We ran AFQMC on cohesion (with the RPA's size correction) on Cs2NaTlH6 (space group Fm-3m) and found that its cohesive energy by AFQMC is 1.92 eV per atom and its share of the cohesive energy that comes from correlation is 38 %.
We ran AFQMC on cohesion (with the RPA's size correction) on tetragonal AlAsO4 (aluminium arsenate) (space group I-4, tetragonal) and found that its cohesive energy by AFQMC is 5.18 eV per atom and its share of the cohesive energy that comes from correlation is 39 %.
We ran AFQMC on cohesion (with the RPA's size correction) on 3R-copper gallium oxide and found that its cohesive energy by AFQMC is 4.60 eV per atom and its share of the cohesive energy that comes from correlation is 45 %.
We ran AFQMC on cohesion (with the RPA's size correction) on cristobalite-type boron arsenate and found that its cohesive energy by AFQMC is 5.24 eV per atom and its share of the cohesive energy that comes from correlation is 40 %.
When orthorhombic LiBH4 (lithium tetrahydroborate) (space group Pnma, orthorhombic) is calculated with AFQMC on cohesion (with the RPA's size correction), the cohesive energy by AFQMC is 3.22 eV per atom and the share of the cohesive energy that comes from correlation is 22 %.
We ran AFQMC on cohesion (with the RPA's size correction) on 3C-silicon carbide and found that its cohesive energy by AFQMC is 6.47 eV per atom and its share of the cohesive energy that comes from correlation is 31 %. As measured, it has a cohesive energy of 6.34 eV per atom (β (cubic)).
When anti-Ruddlesden-Popper Ca4Sb2O (space group I4/mmm) is calculated with AFQMC on cohesion (with the RPA's size correction), the cohesive energy by AFQMC is 4.03 eV per atom and the share of the cohesive energy that comes from correlation is 37 %.
We ran AFQMC on cohesion (with the RPA's size correction) on monoclinic Ca3C3S (space group Cm, monoclinic) and found that its cohesive energy by AFQMC is 5.21 eV per atom and its share of the cohesive energy that comes from correlation is 32 %.
When tetragonal Be3As2 (beryllium arsenide) (space group I-42d, tetragonal) is calculated with AFQMC on cohesion (with the RPA's size correction), the cohesive energy by AFQMC is 3.47 eV per atom and the share of the cohesive energy that comes from correlation is 39 %.
We ran AFQMC on cohesion (with the RPA's size correction) on rhombohedral AgCuIBr (space group R3m, rhombohedral) and found that its cohesive energy by AFQMC is 2.73 eV per atom and its share of the cohesive energy that comes from correlation is 48 %.
When BeB2 (space group F-43m) is calculated with AFQMC on cohesion (with the RPA's size correction), the cohesive energy by AFQMC is 5.15 eV per atom and the share of the cohesive energy that comes from correlation is 29 %.
When ZnBe5N4 (space group P3m1) is calculated with AFQMC on cohesion (with the RPA's size correction), the cohesive energy by AFQMC is 4.82 eV per atom and the share of the cohesive energy that comes from correlation is 34 %.
When dolomite-type SrMg(CO3)2 is calculated with AFQMC on cohesion (with the RPA's size correction), the cohesive energy by AFQMC is 5.83 eV per atom and the share of the cohesive energy that comes from correlation is 33 %.
We ran AFQMC on cohesion (with the RPA's size correction) on elpasolite-type (NH4)2NaAlF6 and found that its cohesive energy by AFQMC is 4.00 eV per atom and its share of the cohesive energy that comes from correlation is 29 %.
When θ-Al2O3 (space group C2/m) is calculated with AFQMC on cohesion (with the RPA's size correction), the cohesive energy by AFQMC is 6.42 eV per atom and the share of the cohesive energy that comes from correlation is 29 %. Measurements on Al2O3 (phase not stated) find a cohesive energy of 6.389 eV per atom (atomization enthalpy at 298 K, thermochemical cycle).
When β-beryllia is calculated with AFQMC on cohesion (with the RPA's size correction), the cohesive energy by AFQMC is 6.18 eV per atom and the share of the cohesive energy that comes from correlation is 24 %. Measurements on BeO (P63mc) find a cohesive energy of 281 kcal/mol (experimental atomization energy per formula unit).